Formula & Symmetry & Case & Functional & Remark & Result \\
\hline
Mo3RuC2N2 & P-3m1 & - & r²SCAN+SOC & - & density of electronic states g(E) within roughly 0.4 eV on either side of the Fermi level 0.537 states/eV per atom \\
Zr7TaC4N4 & Pm & Bi substituting for Zr (site 3 of 7), 1 in 21 & r²SCAN+SOC & - & density of electronic states g(E) within roughly 0.4 eV on either side of the Fermi level 0.281 states/eV per atom \\
Si₃C & P6̄m2 & O_C, 1 out of 8 & DFT-LDA & - & density of electronic states g(E) within roughly 0.4 eV on either side of the Fermi level 0.149 states/eV per atom \\
WAl₁₂ & Im3̄ & Ir_W, 1 out of 4 & r²SCAN+SOC & doubtful & density of electronic states g(E) within roughly 0.4 eV on either side of the Fermi level 0.274 states/eV per atom \\
Ag3InGa2Se6 & C2/m & - & DFT (r2SCAN) & - & density of electronic states g(E) within roughly 0.4 eV on either side of the Fermi level 0.282 states/eV per atom; energy relative to the composition-weighted average of AgInSe₂ and AgGaSe₂ in their R3̄m forms 6.606 meV atom⁻¹ \\
Ti₂Si₃ & P6₃/mmc & Mn_Ti, 1 out of 16 & DFT (r2SCAN) & - & density of electronic states g(E) within roughly 0.4 eV on either side of the Fermi level 0.492 states/eV per atom; spin polarisation in the vicinity of the Fermi level 2.03 %; total magnetic moment per cell 3.138 μ_B; max. atomic spin moment m_s 3.209 μ_B \\
ZrNiSi2 & Cmcm & - & DFT (r2SCAN) & - & density of electronic states g(E) within roughly 0.4 eV on either side of the Fermi level 0.226 states/eV per atom \\
Hf₂Ni₉As & P4/mmm & Mo_Hf, 1 out of 8 & r²SCAN+SOC & - & density of electronic states g(E) within roughly 0.4 eV on either side of the Fermi level 0.529 states/eV per atom \\
In₂Se (diindium selenide) & C2/m & Cd_In (next to 4 In and 2 Se), 1 out of 16 & hybrid DFT (HSE06) & - & density of electronic states g(E) within roughly 0.4 eV on either side of the Fermi level 0.154 states/eV per atom \\
Hf₂S₂SeTe & P1 & neutral V_Se (site 2 of 2), supercell of 24 atoms & rVV10 & doubtful: it relaxed to a cell whose proportions differ from the given one's by over 8% & density of electronic states g(E) within roughly 0.4 eV on either side of the Fermi level 0.373 states/eV per atom \\
HfCuAl2 & P4/mmm & V substituting for Hf, 1 in 8 & HISS & - & density of electronic states g(E) within roughly 0.4 eV on either side of the Fermi level 0.278 states/eV per atom \\
Ti6TaAlC4 & P-6m2 & - & hybrid DFT (HSE06) & - & density of electronic states g(E) within roughly 0.4 eV on either side of the Fermi level 0.365 states/eV per atom \\
CaAg₂ZnF₈ & C2/m & neutral Cuᵢ, supercell of 24 atoms & DFT (PBEsol) & - & density of electronic states g(E) within roughly 0.4 eV on either side of the Fermi level 0.317 states/eV per atom; spin polarisation in the vicinity of the Fermi level -35.62 %; total magnetic moment per cell 2.992 μ_B; max. atomic spin moment m_s 0.692 μ_B \\
HfTi₃C₂N₂ & P4mm & Mn_Ti (site 1 of 3), 1 out of 12 & TASK & - & density of electronic states g(E) within roughly 0.4 eV on either side of the Fermi level 0.243 states/eV per atom; spin polarisation in the vicinity of the Fermi level -1.38 %; total magnetic moment per cell 4.16 μ_B; max. atomic spin moment m_s 4.279 μ_B \\
YPt2Zn & P4/mmm & - & optB88-vdW & - & density of electronic states g(E) within roughly 0.4 eV on either side of the Fermi level 0.248 states/eV per atom \\
RhNiZn₂ & Fm3̄m & - & OFR2 & - & density of electronic states g(E) within roughly 0.4 eV on either side of the Fermi level 0.404 states/eV per atom \\
ordered Ba₀.₅Sr₀.₂₅Ca₀.₂₅ & P4mm & Mg_Ba (next to 8 Ba, 4 Ca and 2 Sr), 1 out of 16 & DFT (PBEsol) & - & density of electronic states g(E) within roughly 0.4 eV on either side of the Fermi level 1.404 states/eV per atom \\
Mo₁₅SiSb₁₁ & Cm & - & hybrid DFT (HSE06) & - & density of electronic states g(E) within roughly 0.4 eV on either side of the Fermi level 0.407 states/eV per atom \\
Fe₃Ge & Fm3̄m & Pt_Ge, 1 out of 8 & DFT-LDA & - & density of electronic states g(E) within roughly 0.4 eV on either side of the Fermi level 0.948 states/eV per atom; spin polarisation in the vicinity of the Fermi level -29.01 %; max. atomic spin moment m_s 2.553 μ_B \\
MgPtGa₃ & I4mm & Li_Mg, 11.1% Li doping & HSEsol & - & density of electronic states g(E) within roughly 0.4 eV on either side of the Fermi level 0.278 states/eV per atom \\
CaYRh₄Ge₄ & Cmmm & Co_Rh, 1 out of 12 & vdW-DF & - & density of electronic states g(E) within roughly 0.4 eV on either side of the Fermi level 0.483 states/eV per atom \\
TiIr₆Rh & Fm3̄m & Au_Rh, 1 out of 4 & hybrid DFT (HSE06) & - & density of electronic states g(E) within roughly 0.4 eV on either side of the Fermi level 0.612 states/eV per atom \\
Ir₂NiCu₂Al₃ & Cmm2 & neutral Ir_Cu, supercell of 32 atoms & DFT (r2SCAN) & - & density of electronic states g(E) within roughly 0.4 eV on either side of the Fermi level 0.488 states/eV per atom \\
Si₆CGe₅ & Pm & neutral V_Si (site 2 of 6), supercell of 24 atoms & DFT (r2SCAN) & - & density of electronic states g(E) within roughly 0.4 eV on either side of the Fermi level 0.165 states/eV per atom \\
Ti5Hf2C2N5 & P-1 & neutral N vacancy (next to 6 Ti), 28-atom cell & hybrid DFT (HSE06) & - & density of electronic states g(E) within roughly 0.4 eV on either side of the Fermi level 0.270 states/eV per atom \\
La2RuPd & Fm-3m & neutral Pd-on-La antisite, 32-atom cell & DFT (r2SCAN) & - & density of electronic states g(E) within roughly 0.4 eV on either side of the Fermi level 0.621 states/eV per atom \\
B2 VRu & - & K_V, 1 out of 16 & DFT (r2SCAN) & - & density of electronic states g(E) within roughly 0.4 eV on either side of the Fermi level 1.231 states/eV per atom \\
TiVMoCo & P4mm & Cu substituting for Co, 1 in 8 & DFT (r2SCAN) & - & density of electronic states g(E) within roughly 0.4 eV on either side of the Fermi level 0.899 states/eV per atom \\
ZrRhAl₅ & P4/mmm & neutral Rhᵢ, supercell of 28 atoms & DFT (r2SCAN) & - & density of electronic states g(E) within roughly 0.4 eV on either side of the Fermi level 0.275 states/eV per atom \\
LaIr2Al3 & P6/mmm & Sr substituting for La, 1 in 6 & DFT (PBEsol) & - & density of electronic states g(E) within roughly 0.4 eV on either side of the Fermi level 0.571 states/eV per atom \\
Mg₂Sc₆CO & Fm3̄m & neutral V_O, supercell of 40 atoms & DFT-LDA & - & density of electronic states g(E) within roughly 0.4 eV on either side of the Fermi level 0.998 states/eV per atom \\
Sn2GeSi2 & P-1 & - & DFT (PBEsol) & - & density of electronic states g(E) within roughly 0.4 eV on either side of the Fermi level 0.107 states/eV per atom \\